Calculated properties

crystal & system & method & remark & principal ¹¹B hyperfine coupling constant of smallest magnitude [MHz] & middle ¹¹B hyperfine tensor eigenvalue (ordered by magnitude) [MHz] & ¹¹B principal hyperfine component A_zz (largest in magnitude) [MHz] & core-polarization contribution to the ¹¹B isotropic hyperfine coupling constant [MHz] \\
\hline
c-BN & substitutional Ti on the B site, charge 0, spin 1/2, about D2d symmetry, nucleus: B with 4 N at 1.55 to 1.57 Å, 4.44 Å from the atom with the most spin, mean of 8 alike & HSE06 & in a test radical the isotropic part was over 25% off the all-electron value & 0.03 & 0.09 & 0.88 & 0.01 \\